{"formula": "ordered Ba0.5Sr0.5ZrO3", "sg": "P4/mmm", "case": "under +1.8% shear between [100] and [001]", "xc": "optB88-vdW", "computed band gap Eg [eV]": 3.15}
{"formula": "TiRhPdSn", "sg": "F-43m", "case": "15 GPa", "xc": "PBE", "computed band gap Eg [eV]": 0.00}
{"formula": "ordered Sc0.75Al0.25N", "sg": "P21/m", "case": "biaxial ε∥ = -1.2%, (001) plane", "xc": "r2SCAN", "computed band gap Eg [eV]": 0.57}
{"formula": "Pb2CrReO6", "sg": "Fm-3m", "xc": "r2SCAN", "computed band gap Eg [eV]": 0.00}
{"formula": "fluorite-type CoSi2", "sg": "Fm-3m", "case": "under +3% shear between [001] and [110]", "xc": "PBEsol", "computed band gap Eg [eV]": 0.00}
{"formula": "ordered Ge2.5Si0.5N4", "sg": "Pm", "case": "-0.5% uniaxial deformation along [010]", "xc": "HSE06@PBE", "computed band gap Eg [eV]": 4.02}
{"formula": "ScTaO4", "sg": "P-4m2", "case": "cell parameters taken from AlTaO4", "xc": "PBE", "computed band gap Eg [eV]": 2.54}
{"formula": "SnCSi6", "sg": "P-42m", "case": "-1% biaxial strain in the (001) plane", "xc": "PBEsol", "computed band gap Eg [eV]": 0.00}
{"formula": "Ge2SiN4", "sg": "P21/m", "xc": "r2SCAN", "computed band gap Eg [eV]": 3.08}
{"formula": "Ta", "sg": "Fm-3m", "experiment": "Ta (phase not stated): band gap = 0 eV (a metal, no gap)", "xc": "PW91", "computed band gap Eg [eV]": 0.00}
{"formula": "cubic BaZrO3", "experiment": "band gap = 5.3 eV (cubic perovskite)", "xc": "PBEsol", "computed band gap Eg [eV]": 3.16}
{"formula": "Cu6S5Se", "sg": "P3m1", "xc": "LDA", "computed band gap Eg [eV]": 0.00}